DFT results

compound & symmetry & system & functional & remark & result \\
\hline
wurtzite ZnO with uncompensated vacancies on 6.25% of the O sites & - & stress-free, Zn48O45 cell, uniform polarization reversal through the layered hexagonal structure & r²SCAN+rVV10 & - & volume per cation site (at the transition state) 21.98 Å³; c/a ratio (at the transition state) 1.331; calculated band gap (at the transition state) 1.9 eV \\
F⁻-promoted hydrolytic rupture of the silicon–silicon bond in a SiH$_2$(SiH$_3$)-SiH$_3$ cluster representing silicon in aqueous medium & - & 3 further explicit waters, etchant at 1 mol/L, direct path with no adduct & LC-ωPBE-D3(BJ)/SMD//B3LYP-D4 & this method missed its lab check; the change with temperature is unreliable; rough, as its top isn't a saddle & log10 of the Eyring rate per bond in s⁻¹ (80 °C, 1 mol/L of etchant) -7.4 \\
Hf(NEtMe)4 adsorbed on Si(110), with one H on each top Si atom & - & coverage 0.60 per nm², intact & ωB97M-V//r²SCAN+rVV10 & not checked against measurements & adsorption energy (negative if bound) -0.81 eV \\
monoclinic HfO2 & P21/c & vacancy of O next to a vacancy of O, charge +1, spin 1/2, on the O site with 4 Hf at a mean 2.20 Å and the O site with 3 Hf at a mean 2.08 Å, about C1 symmetry, nucleus: Hf with 6 O at 2.04 to 2.22 Å, 6.28 Å from the atom with the most spin & hybrid DFT (HSE06) & - & net spin on the atom (in its Voronoi cell) 0.090 electrons; net s spin on the atom (in its PAW sphere) 0.001 electrons; net p spin on the atom (in its PAW sphere) 0.003 electrons; net d spin on the atom (in its PAW sphere) 0.038 electrons \\